Simulation summary

At the r2SCAN level, AuLiH2S2 in Pm shows a mean distance between the lithium site and the 16 closest atoms of 3.249 Å.